We ran HSE06@PBE on ZnHgMgTe₃ (100) in #44 (4.5-Å-thick slab) and found that its electron affinity is 3.2 eV. We ran revPBE on Al₄GaP₃As₂ (100) in #44 (4.0-Å-thick slab) and found that its electron affinity is 3.6 eV. When NbTaLi₂O₆ (11-20) in #148 (10.4-Å-thick slab) is calculated with MS2 (remark: doubtful: the cells may differ in a second way, such as a distortion that only some of them made, so their differences needn't come from the stated change), the electron affinity is 3.6 eV. We ran PBEsol on theta-alumina (100) (11.5-Å-thick slab) and found that its electron affinity is 2.7 eV. Experiment gives Al2O3 (phase not stated) an electron affinity of 1.92 eV. When wurtzite aluminum phosphide (10-10) (6.7-Å-thick slab) is calculated with HSE06@PBE, the electron affinity is 3.7 eV. When the (10-10) surface of cinnabar HgTe in P3121 (10.4 Å film) is calculated with HSE06@PBE, the electron affinity is 4.2 eV. As measured, HgTe (F-43m) has an electron affinity of 5.5 eV. We ran PBE+U on zirconium titanate (001) in #4 (10.3-Å-thick slab) and found that its electron affinity is 1.4 eV. When a sheet of InS in P63/mmc (4 layers) is calculated with PBE+D3(BJ), the electron affinity is 4.9 eV. When B1 potassium fluoride (001) (10.6-Å-thick slab) is calculated with HSE06@PBE, the electron affinity is 0.7 eV. When a sheet of tolbachite (CuCl2) in C2/m (3 layers) is calculated with r2SCAN+D3(BJ), the electron affinity is 6.4 eV. We ran PBE+D3(BJ) on a nanosheet of MoZrTeO₈ in #156 (1-layer slab) (remark: doubtful) and found that its electron affinity is 5.8 eV. When a nanosheet of GaInSSe in #160 (3L) is calculated with LDA (remark: doubtful), the electron affinity is 5.6 eV. When layered hexagonal aluminum nitride (0001) (6.3-Å-thick slab) is calculated with HSE06@PBE, the electron affinity is 1.9 eV. In experiments on AlN (wurtzite, P63mc), the electron affinity is 1.9 eV (298 K). When hafnium titanate (100) in #119 (3.9-Å-thick slab) is calculated with LDA, the electron affinity is 3.6 eV. When Pb₅Se₂Te₃ (010) in #12 (9.5-Å-thick slab) is calculated with revPBE, the electron affinity is 3.5 eV. When Zn₄S₃Te (11-20) in #156 (3.9-Å-thick slab) is calculated with PBEsol, the electron affinity is 3.0 eV. We ran r2SCAN on the point defect Sb_Te in a sheet of InTeI (25% Sb-doped) (remark: doubtful: the cell isn't fully relaxed) and found that its electron affinity is 5.6 eV. When the (11-20) surface of SnGe2S3 in P3m1 (7.7 Å film) is calculated with PBEsol, the electron affinity is 3.9 eV. We ran PBE0@PBE on a nanosheet of HfSSe in #156 (5L) (remark: doubtful: the k-mesh, or the interpolation on it, may be too coarse) and found that its electron affinity is 4.4 eV. When B1 potassium hydride (001) (22.4-Å-thick slab) is calculated with optB88-vdW, the electron affinity is 0.3 eV. We ran RPBE on a nanosheet of WSSe in #164 (2L) and found that its electron affinity is 4.1 eV. We ran PBE on the (101) surface of PtS in P42/mmc (12.1 Å film) and found that its electron affinity is 4.9 eV. When a nanosheet of antimony selenide in #62 (2L) is calculated with PBE+D3, the electron affinity is 4.2 eV. In the lab, Sb2Se3 (Pnma) shows an electron affinity of 4.15 eV. We ran LDA on beta-silicon nitride (0001) in #176 (5.8-Å-thick slab) and found that its electron affinity is 4.1 eV. Experiment gives Si3N4 (amorphous) an electron affinity of 2.1 eV. When a nanosheet of cadmium chloride in #166 (3L) is calculated with PBEsol+D3(BJ), the electron affinity is 4.4 eV. We ran PBE on TiZrN₂O (010) in #9 (5.4-Å-thick slab) and found that its electron affinity is 3.8 eV. We ran PBE+D2 on the (11-20) surface of Al2PAs in P3m1 (11.9 Å film) and found that its electron affinity is 3.9 eV. When BiRh₂Zr₂Sb (11-20) in #160 (4.5-Å-thick slab) is calculated with PBE, the electron affinity is 3.7 eV. We ran rVV10 on a nanosheet of Ge₂Sb₄SeTe₇ in #8 (1-layer slab) (remark: doubtful) and found that its electron affinity is 4.5 eV. We ran HSE06@PBE on a nanosheet of BiYO₂Cl₂ and found that its electron affinity is 2.7 eV. When a nanosheet of tetragonal bismuth oxybromide (1-layer slab) is calculated with rVV10, the electron affinity is 5.1 eV. When a sheet of Hf4Zr2Se11S is calculated with PBEsol, the electron affinity is 5.1 eV.